Crystal	System	Theory	Remark	Result
B2H6 adsorbed on TiN(111), with a full layer of O in the places of the next N	coverage 1.08 per nm², intact	vdW-DF2	not checked against measurements; an idealized termination	binding energy to the surface (negative if bound) -0.24 eV
conversion of the ring species cyclo[CH(O)CH₂CH₂CHCHCH₂CH₂CH]* to cyclo[CCH(O)CH₂CH₂CHCHCH₂CH₂]* with release of H* onto Ir(111)	-	rev-vdW-DF2	this method missed its lab check	reaction barrier measured from the adsorbed reactant 0.22 eV
NH3 adsorbed on a free monolayer of WS2	coverage 0.72 per nm², intact	r²SCAN+rVV10	not checked against measurements	binding energy to the surface (negative if bound) -0.16 eV
gas-phase dissociative ionization e⁻ + BH2(NMe3) → BH2 + NMe3⁺ + 2 e⁻	-	PBE0-D3(BJ)//ωB97X-D3(BJ)	not checked against measurements	0 K thermochemical limit for the reaction 9.31 eV